| crystal | space group | system | theory | remark | result |
|---|---|---|---|---|---|
| LaRuSn | C2/m | - | PET-OMAD-S (machine-learned potential) | without LO-TO splitting | ω_max(Γ) 223 cm-1 |
| CuFe4NiO8 | C2/m | Mn substituting for Fe (4-fold site), 25% Mn | r²SCAN+rVV10 | doubtful | net spin magnetisation per cell 20 μB; maximum local spin moment 4.064 μB |
| La5Y3Sb8 | R-3m | neutral La vacancy (site 3 of 3), 32-atom cell, from the pure elements | PET-OMat-S (machine-learned potential) | - | ΔEf 4.94 eV |
| CaAuGa (100) surface | C2/m, No. 12 | 7.7 Å film | r²SCAN+SOC | doubtful: it includes the strain energy of another functional's geometry | surface energy per unit area 1.07 J m⁻² |
| Y₆As₅Bi (010) surface | C2/m, No. 12 | 18.6 Å film | optB88-vdW | - | DOS within ~0.2 eV of EF 0.181 states/eV per atom |
| YCr₂O₆ | P-31m, No. 162 | - | PBEsol+DMFT | - | highest long-lived on-site d-electron moment in the paramagnetic (PM) phase 1.315 μB; maximum short-time (τ = 0) d-shell moment 2.044 μB |
| BaFe₂Se₄ (101) surface | I4/m, No. 87 | 8.6 Å film | vdW-DF-cx | not the ground state; doubtful: it includes the strain energy of another functional's geometry | surface energy per unit area 0.93 J m⁻² |
| ordered Mg₀.₅Cd₀.₅Se | Cm, No. 8 | - | DFT (PBEsol) | - | cell volume per atom 27.0 Å3/atom |